Simulation summary

amorphous oxide of In and Zn in the atomic ratio 1:5, Zn atom (bonded to 4 O at 1.95 to 2.05 Å), melt-quench model no. 2, without defects
functional: HSE06 on r2SCAN geometries
remark: such values missed their lab check; a learned potential made the glass
⁶⁷Zn quadrupole coupling constant (C_Q): 22.0 MHz

amorphous multicomponent oxide with In, Ga and Zn cations in a mole ratio of 2:1:1, Zn atom (bonded to 4 O at 1.95 to 2.06 Å), melt-quench model no. 3, without defects
functional: HSE06 on r2SCAN geometries
remark: such values missed their lab check; a learned potential made the glass
⁶⁷Zn quadrupole coupling constant (C_Q): -20.3 MHz

low-density amorphous InGaZnO4 (4.75 g/cm³), Zn atom (bonded to 4 O at 1.88 to 2.13 Å), melt-quench model no. 4, without defects
functional: HSE06 on r2SCAN geometries
remark: such values missed their lab check; a learned potential made the glass; the sign means little, as η is near 1
⁶⁷Zn quadrupole coupling constant (C_Q): -27.3 MHz

amorphous oxide of Ga and Zn in the atomic ratio 1:2, Zn atom (bonded to 4 O; 3.84 Å from the defect) at an O vacancy (charge +2; the missing O was bonded to 1 Ga and 2 Zn; nearest metals Zn at 2.5 Å, Zn at 2.5 Å, Ga at 2.9 Å, Ga at 3.1 Å and Ga at 3.4 Å)
functional: r2SCAN
remark: such values missed their lab check; a learned potential made the glass; includes a lasting rearrangement of the glass
⁶⁷Zn quadrupole coupling constant (C_Q): -25.5 MHz
EFG asymmetry parameter η: 0.73

amorphous multicomponent oxide with In, Ga and Zn cations in a mole ratio of 1:3:2, Zn atom (bonded to 5 O; 3.72 Å from the defect) at interstitial H (charge -1; as H on metal; nearest metals Zn at 1.6 Å, Ga at 1.8 Å, Zn at 2.8 Å, Zn at 2.9 Å and Ga at 2.9 Å)
functional: LAK on r2SCAN geometries
remark: such values missed their lab check; a learned potential made the glass; usually not the lowest form at this charge
⁶⁷Zn quadrupole coupling constant (C_Q): -9.2 MHz

amorphous In-Ga-Zn oxide (In:Ga:Zn = 1:1:2), Zn atom (bonded to 5 O at 1.97 to 2.38 Å), defect-free, quenched sample 5
functional: r2SCAN
remark: such values missed their lab check; a learned potential made the glass
⁶⁷Zn quadrupole coupling constant (C_Q): -11.8 MHz
EFG asymmetry parameter η: 0.52

amorphous In-Ga-Zn oxide (In:Ga:Zn = 1:3:6), Zn atom (bonded to 4 O; to 5 O without the defect; 3.51 Å from the defect) at an O vacancy holding one H (charge -1; as H on metal; the missing O was bonded to 1 Ga and 3 Zn; nearest metals Zn at 1.4 Å, Zn at 1.4 Å, Zn at 1.6 Å, Zn at 3.4 Å and Zn at 3.4 Å)
functional: LAK on r2SCAN geometries
remark: such values missed their lab check; a learned potential made the glass; metals trap two of the electrons, and in HSE06 such forms are almost never as stable as charge +1
⁶⁷Zn quadrupole coupling constant (C_Q): -26.8 MHz

amorphous multicomponent oxide with In, Ga and Zn cations in a mole ratio of 5:1:6, Zn atom (bonded to 4 O; 3.12 Å from the defect) at an O vacancy (charge 0; the missing O was bonded to 2 In and 2 Zn; nearest metals Zn at 1.7 Å, In at 1.8 Å, In at 2.0 Å, Zn at 2.4 Å and Zn at 3.1 Å)
functional: r2SCAN
remark: such values missed their lab check; a learned potential made the glass
⁶⁷Zn quadrupole coupling constant (C_Q): -15.4 MHz
EFG asymmetry parameter η: 0.81